DFT results

Formula	Case	Functional	Remark	Result
the aqueous equilibrium [Ti(OH)4(H2O)2] + C7H6O2 ⇌ [Ti(C7H5O2)(OH)3(H2O)2] + H2O	ligand, in any protonation state: benzoate	PBE0-D3(BJ)/SMD//B3LYP-D4 with no outer waters	not checked against measurements, and ωB97M-V/SMD's mean absolute error on binding constants is 8.1 log units	log K at 25 °C 5.8
reaction [Ti(OH)$_{4}$(H$_{2}$O)$_{2}$] + C$_{3}$H$_{7}$NO$_{3}$ ⇌ [Ti(C$_{3}$H$_{6}$NO$_{3}$)(OH)$_{3}$(H$_{2}$O)] + 2 H$_{2}$O in aqueous solution	ligand, in any protonation state: L-serinate	ωB97M-V/SMD//B3LYP-D4 with no outer waters	not checked against measurements, and ωB97M-V/SMD's mean absolute error on binding constants is 8.1 log units	log K at 25 °C 8.5; Δ$_{r}$G⦵(25 °C) -48.7 kJ/mol
formation of [Zr(HPO$_{4}$)(OH)$_{2}$(H$_{2}$O)$_{3}$] and H$_{2}$O from [Zr(OH)$_{4}$(H$_{2}$O)$_{2}$] and H$_{3}$PO$_{4}$ in aqueous solution	ligand, in any protonation state: phosphate	ωB97M-V/SMD//B3LYP-D4 with 12 explicit outer waters	not checked against measurements, and ωB97M-V/SMD's mean absolute error on binding constants is 1.8 log units	log K at 25 °C 9.4; Δ$_{r}$G⦵(25 °C) -53.8 kJ/mol
the aqueous equilibrium [TaO(OH)3(H2O)2] + C2H6O2 ⇌ [Ta(C2H4O2)(OH)3(H2O)] + 2 H2O	ligand, in any protonation state: ethylene glycol	ωB97M-V/SMD//B3LYP-D4 with no outer waters	not checked against measurements, and ωB97M-V/SMD's mean absolute error on binding constants is 8.1 log units	log K at 25 °C 4.9; Δ$_{r}$G⦵(25 °C) -27.9 kJ/mol